compound & case & method & transition-state entropy at 298 K and 1 bar (relative to the separated reactants, triplet path, step 1 of 2) [J/(mol K)] & zero-point contribution to the transition-state enthalpy (relative to the separated reactants, triplet path, step 1 of 2) [kJ/mol] \\
\hline
gas-phase oxygen transfer Ru(cymene) + N2O → RuO(cymene) + N2 & cymene: p-cymene & ωB97X-D3(BJ) (ωB97X-V for some structures) & -163.7 & 3.9 \\